Computed values

Calculations on ordered Ga0.4Al0.6N (space group R3m, #160) (biaxial ε_∥ = -3.6%, (0001) plane) with PET-OMAD-S (machine-learned potential) yield an energy relative to the unstrained cell of 41.59 meV/atom and a mean in-plane stress, positive in tension of -18.06 GPa. With r2SCAN, we obtain for anticotunnite lithium sulphide (biaxial ε_∥ = -0.5%, (100) plane) an energy relative to the unstrained cell of 0.228 meV/atom and a mean in-plane stress, positive in tension of -0.518 GPa. With PET-OMat-S (machine-learned potential), we obtain for Cu (space group Fm-3m) (+1.5% biaxial strain in the (110) plane) an energy relative to the unstrained cell of 3.930 meV/atom and a mean in-plane stress, positive in tension of 3.497 GPa. Calculations on NiAs-type barium monoxide (space group P6_3/mmc, #194) (biaxial ε_∥ = -3%, (11-20) plane) with MACE-MPA-0 (machine-learned potential) yield an energy relative to the unstrained cell of 14.63 meV/atom and a mean in-plane stress, positive in tension of -3.615 GPa. Calculations on Ag2ZnSiO4 (space group Pc, #7) (biaxial ε_∥ = +1.5%, (001) plane) with PET-MAD-S 1.6 (machine-learned potential) yield an energy relative to the unstrained cell of 1.822 meV/atom and a mean in-plane stress, positive in tension of 1.541 GPa. Calculations on ordered In0.2Al0.8Sb (space group Imm2, #44) (biaxial ε_∥ = -1.5%, (001) plane) with r2SCAN yield an energy relative to the unstrained cell of 3.662 meV/atom and a mean in-plane stress, positive in tension of -1.305 GPa. Calculations on ordered Mg0.75Hg0.25S (space group P-43m, #215) (ε_[001] = -2.25%, uniaxial) with MS0 yield an energy relative to the unstrained cell of 1.241 meV/atom and a uniaxial stress, positive in tension of -0.706 GPa. Calculations on Ba2Sn3O8 (space group C2/m, #12) (biaxial ε_∥ = -0.75%, (001) plane) with PBEsol yield an energy relative to the unstrained cell of 0.720 meV/atom and a mean in-plane stress, positive in tension of -0.954 GPa. With PET-OMat-S (machine-learned potential), we obtain for ordered In0.2Ga0.6Al0.2N (space group R3m, #160) (biaxial ε_∥ = +1.6%, (0001) plane) an energy relative to the unstrained cell of 6.856 meV/atom and a mean in-plane stress, positive in tension of 5.412 GPa. Calculations on CuAl2-type iron digermanide (ε_[001] = -2.4%, uniaxial) with PET-OMat-S (machine-learned potential) yield an energy relative to the unstrained cell of 6.563 meV/atom and a uniaxial stress, positive in tension of -5.943 GPa. Calculations on Ga2SeS (space group P3m1) (+1% uniaxial strain along [1-100]) with r²SCAN+D3(BJ) yield an energy relative to the unstrained cell of 0.733 meV/atom and a uniaxial stress, positive in tension of 1.013 GPa. With r²SCAN+D3(BJ), we obtain for ordered InSe2.5S0.5 (space group P1, #1) (ε_[001] = +2%, uniaxial) an energy relative to the unstrained cell of 0.943 meV/atom and a uniaxial stress, positive in tension of 0.534 GPa. With PBEsol, we obtain for Ba2PbSnSe3S (space group Pm, #6) (ε_[001] = -1%, uniaxial) an energy relative to the unstrained cell of 0.250 meV/atom and a uniaxial stress, positive in tension of -0.270 GPa. With HSE06, we obtain for Cu2SnTe3 (space group Imm2, #44) (biaxial ε_∥ = +1.6%, (001) plane) an energy relative to the unstrained cell of 2.846 meV/atom and a mean in-plane stress, positive in tension of 0.960 GPa. Calculations on MgB2C2 (space group Pnnm) (+3.6% shear strain between [010] and [001]) with r²SCAN+D3(BJ)-ATM yield an energy relative to the unstrained cell of 2.558 meV/atom and a shear stress of 2.497 GPa. Calculations on high-pressure clinoenstatite (magnesium metasilicate) ((001)-plane biaxial strain: -2.25%, cell clamped out of plane) with MS1 yield an energy relative to the unstrained cell of 10.14 meV/atom and a mean in-plane stress, positive in tension of -7.047 GPa. With rigid-ion Morse (force field), we obtain for high-temperature hexagonal barium monoaluminate (ε_[0001] = +3%, uniaxial) an energy relative to the unstrained cell of 6.867 meV/atom and a uniaxial stress, positive in tension of 4.987 GPa. Calculations on rhombohedral perovskite lanthanum aluminum oxide (ε_[0001] = -0.8%, uniaxial) with PBEsol yield an energy relative to the unstrained cell of 0.805 meV/atom and a uniaxial stress, positive in tension of -2.998 GPa. Calculations on MoB (space group I41/amd) (+1.6% biaxial strain in the (100) plane, other dimensions held) with MACE-MPA-0 (machine-learned potential) yield an energy relative to the unstrained cell of 14.04 meV/atom and a mean in-plane stress, positive in tension of 12.98 GPa. With PET-OMAD-S (machine-learned potential), we obtain for In2AlGaAs2Sb2 (space group Pm) (+3% biaxial strain in the (001) plane, other dimensions held) an energy relative to the unstrained cell of 17.98 meV/atom and a mean in-plane stress, positive in tension of 3.184 GPa. Calculations on Au4Al3 (space group I4/mmm, #139) (shear strain of +5.4% between the [110] and [001] directions) with EAM (force field) (remark: doubtful: it relaxed to a cell whose proportions differ from the given one's by over 8%) yield an energy relative to the unstrained cell of 4.708 meV/atom and a shear stress of 1.606 GPa. Calculations on Ta4FeCo (space group I422, #97) (shear strain of +1.5% between the [110] and [001] directions) with EAM (force field) yield an energy relative to the unstrained cell of 0.580 meV/atom and a shear stress of 0.811 GPa. Calculations on KLiPdCl6 (space group P312, #149) (biaxial ε_∥ = -1.6%, (11-20) plane) with PBEsol yield an energy relative to the unstrained cell of 0.967 meV/atom and a mean in-plane stress, positive in tension of -0.362 GPa. Calculations on La2YFe3Si6 (space group C2/m, #12) (shear strain of +3.38% between the [100] and [010] directions) with PET-OMAD-S (machine-learned potential) yield an energy relative to the unstrained cell of 3.055 meV/atom and a shear stress of 1.989 GPa. Calculations on NaSr2LaSe4 (space group P2/m, #10) ((001)-plane biaxial strain: -1.5%, cell clamped out of plane) with r2SCAN yield an energy relative to the unstrained cell of 4.331 meV/atom and a mean in-plane stress, positive in tension of -1.624 GPa. With PBEsol, we obtain for MgHgSe2 (space group P-4m2) (+1.2% biaxial strain in the (001) plane) an energy relative to the unstrained cell of 0.960 meV/atom and a mean in-plane stress, positive in tension of 0.476 GPa. Calculations on AlB2PAs2 (space group Imm2, #44) (ε_[010] = +2%, uniaxial) with PET-OMat-S (machine-learned potential) yield an energy relative to the unstrained cell of 3.937 meV/atom and a uniaxial stress, positive in tension of 3.923 GPa. With mBEEF, we obtain for B2NP (space group P-4m2) (+3% biaxial strain in the (110) plane) an energy relative to the unstrained cell of 25.27 meV/atom and a mean in-plane stress, positive in tension of 15.62 GPa. Calculations on GePTe3 (space group R-3) (-1.5% biaxial strain in the (0001) plane) with vdW-DF3-opt2 yield an energy relative to the unstrained cell of 3.357 meV/atom and a mean in-plane stress, positive in tension of -1.299 GPa. With PET-OMat-S (machine-learned potential), we obtain for cubic potassium tantalum oxide (ε_[110] = +1.5%, uniaxial) an energy relative to the unstrained cell of 2.465 meV/atom and a uniaxial stress, positive in tension of 4.023 GPa. Calculations on tellurium(VI) oxide (space group R-3c, #167) (biaxial ε_∥ = -3%, (11-20) plane) with optB88-vdW yield an energy relative to the unstrained cell of 18.98 meV/atom and a mean in-plane stress, positive in tension of -8.585 GPa. Calculations on barium metatantalate (space group P-31m, #162) (biaxial ε_∥ = -1.5%, (11-20) plane) with SevenNet-l3i5 (machine-learned potential) yield an energy relative to the unstrained cell of 3.108 meV/atom and a mean in-plane stress, positive in tension of -2.066 GPa.